DFT results

Ga4Zr4TiHf (P4/m)
functional: WC
remark: doubtful: it includes the strain energy of another functional's geometry
alloy formation enthalpy from the P4/mbm parent compounds HfZr2Ga2 and TiZr2Ga2: 3.829 meV atom⁻¹